Simulation summary

1. monoclinic In4MgLiSr6 in C2/m, uniaxial strain ε = -0.5% along [100]: DFT-PBEsol volume 32.8 Å³/atom
2. 4H-SiC in P6_3mc, sheared by +2.4% between the [1-100] and [0001] axes: GLLB-SC computed smallest direct gap 4.664 eV; vs lab value: unstrained SiC (cubic, F-43m): smallest direct gap = 6.0 eV (300 K)
3. rhombohedral YMg2SbO6 in R3, sheared by +3.6% between the [0001] and [1-100] axes: HSEsol mean electron mass 0.42 m_e
4. tetragonal MnBa2TeO6 in P4/mmm, P4/mmm atomic arrangement with 33% mixed pairs: DFT-PBEsol computed band gap 0.00 eV